Computed values

Ba2O6TiZr in P4/mmm | r2SCAN | modulus of rigidity (Hill average): 107.8 GPa | VRH-averaged elastic modulus E: 266.7 GPa | elastic stiffness coefficient c11: 314.9 GPa | elastic stiffness coefficient c12: 95.39 GPa | elastic stiffness coefficient c13: 95.80 GPa